HfZrSe3Te (space group Pm, monoclinic), neutral Hf self-interstitial, 24-atom cell, μi = μi(pure element) by optB88-vdW (remark: doubtful: it includes the strain energy of another functional's geometry) -> defect formation energy -0.76 eV
Sc-Pt-Pd compound ScPt5Pd2 (space group I4/mmm, tetragonal), neutral Pt on the Pd site, 32-atom cell, μi = μi(pure element) by SOGGA (remark: doubtful: it includes the strain energy of another functional's geometry) -> defect formation energy 0.00 eV
Ba2Pt6BSb (space group R-3m, rhombohedral), neutral Ba vacancy, 30-atom cell, μi = μi(pure element) by DFT-r2SCAN -> defect formation energy 3.81 eV
La4B2N5 (space group C2/m, monoclinic), neutral N self-interstitial, 33-atom cell, μi = μi(pure element) by optB88-vdW (remark: doubtful: it includes the strain energy of another functional's geometry) -> defect formation energy 0.61 eV
Ca-In-Ga compound Ca5InGa2 (space group Fmmm, orthorhombic), neutral Ca vacancy (14-fold site), 32-atom cell, μi = μi(pure element) by SevenNet-0 (machine-learned potential) -> defect formation energy 1.05 eV
Mg3Y3PdGa2 (space group P31m), neutral Y vacancy, 27-atom cell, from the pure elements by rMS-RPBEl (remark: doubtful: it includes the strain energy of another functional's geometry) -> defect formation energy 3.44 eV
HfTiNi2Cu2In2 (space group P-4m2, tetragonal), neutral Ti on the Hf site, 32-atom cell, μi = μi(pure element) by OFR2 (remark: doubtful: it includes the strain energy of another functional's geometry) -> defect formation energy 0.33 eV
Y-Zr-Mo compound YZrMo4 (space group F-43m, cubic), neutral Mo vacancy, 24-atom cell, μi = μi(pure element) by SevenNet-l3i5 (machine-learned potential) -> defect formation energy 2.01 eV
Ba2SrAu6 (space group P-31m), neutral O interstitial, 27-atom cell, from the pure elements by mBEEF (remark: doubtful: it includes the strain energy of another functional's geometry) -> defect formation energy -2.11 eV
ordered ZnS0.625Se0.375 (space group Pmm2, orthorhombic), neutral Se vacancy (site 2 of 2), 32-atom cell, μi = μi(pure element) by AM05 (remark: doubtful: it includes the strain energy of another functional's geometry) -> defect formation energy 3.58 eV
Cd7ZnS7Te (space group R3m, rhombohedral), neutral S self-interstitial, 48-atom cell, μi = μi(pure element) by MACE-MPA-0 (machine-learned potential) (remark: doubtful: the cell, or its vacuum, may be too small for this result) -> defect formation energy 0.77 eV
gold indium chromium sulfide (AuInCr4S8) (space group F-43m, cubic), neutral In on the Cr site, 28-atom cell, μi = μi(pure element) by AM05 (remark: doubtful: it includes the strain energy of another functional's geometry) -> defect formation energy 0.44 eV